Computed values

According to PET-OMAD-S (machine-learned potential), hexagonal Sr2Pd5Cd5 [P-6m2] (biaxial ε∥ = +2.4%, (0001) plane) has a strain energy of 8.513 meV/atom and an average in-plane normal stress (+ tensile, − compressive) of 2.600 GPa.
According to PBEsol, trigonal Ni3AgIn6 [P3m1] (biaxial ε∥ = -2.4%, (11-20) plane) (remark: doubtful) has a strain energy of 13.12 meV/atom.
According to r2SCAN, trigonal Au5CuSn6 [P-3m1] (biaxial ε∥ = -1.6%, (0001) plane) (remark: doubtful) has a strain energy of 6.089 meV/atom.
According to PET-OMat-S (machine-learned potential), orthorhombic TiTa3Mo4 [Cmm2] (+1% biaxial strain in (010), no Poisson relaxation) has a strain energy of 4.651 meV/atom and an average in-plane normal stress (+ tensile, − compressive) of 4.323 GPa.